First-principles data

Within r2SCAN+rVV10, WOCl4 on a Si(100)-(2×1) slab whose dimer atoms each carry one Cl (coverage 0.85 × 10¹⁴ cm⁻², molecular state) is found to have a d_min(W_ads-Cl_surf) of 3.32 Å, a largest change in tungsten-chlorine bond length on adsorption of 0.010 Å and a largest change in tungsten-oxygen bond length on adsorption of -0.001 Å.